Simulation summary

GeSi5 (P-6m2), neutral vacancy on the Si sublattice (site 4 of 5), 48 atoms/cell; DD-RSH-CAM (remark: doubtful: the cell, or its vacuum, may be too small for this result); calculated largest energy gap near the Fermi level 0.744 eV; calculated gap between the highest occupied and lowest unoccupied levels 0.744 eV
La3CSb (P63/mmc), (10-10)-oriented surface, 18.1 Å thick; rev-vdW-DF2; workfunction 3.26 eV
Ti4VMo (Amm2); r²SCAN+SOC; calculated VBM–CBM gap 0.00 eV
Ag2HfS2Se (C2/m); DFT (PBEsol); volume per atom 21.6 Å^3/atom